First-principles data

| Formula | Space group | System | Method | Remark | Result |
|---|---|---|---|---|---|
| Al₂GaSb₃ | Imm2, no. 44 | (100)-oriented surface, 8.7 Å slab | revPBE+D3 | - | E_vac − E_CBM 3.78 eV |
| MoTiS₄ | P6̄m2, no. 187 | - | PBE+D3(BJ) | - | DOS within ~0.4 eV of EF 0.220 states/eV per atom |
| Li₂SbNbO₆ | Amm2, no. 38 | (010)-oriented surface, 13.3 Å slab | PBEsol | - | mean NN distance 1.891 Å; distance between the top and bottom atomic planes of the slab 12.69 Å; minimum interatomic distance 1.771 Å |
| CdCoO2 | R-3m | - | MACE-MPA-0 (machine-learned potential) | - | volume per atom 11.8 Å3/atom |
| HfS₂ | P6₃mc, no. 186 | neutral vacant sulfur site (site 1 of 2), cell size N_atoms = 24 | PBE+D3(BJ) | doubtful: the moment doesn't fit the electron count, so bands are partly filled on this k-mesh | total spin magnetic moment of the cell 1.137 μ_B; largest atomic spin magnetic moment 0.123 μ_B |
| HfZr2TiO8 | Pm | neutral Li interstitial, 24-atom cell, from the pure elements | MACE-MPA-0+D3(BJ) (machine-learned potential) | - | E_form -0.14 eV |
| TiGeSi | - | (010)-cut slab, film thickness ~9 Å, plane indexed on the ordered lattice, Pd replacing the outermost Ge atoms | WC | - | electron work function 4.29 eV |
| MnTaGe₄ | C2/m, no. 12 | (100)-oriented surface, 4.1 Å slab | LDA | - | net magnetization 0.36 μ_B/atom |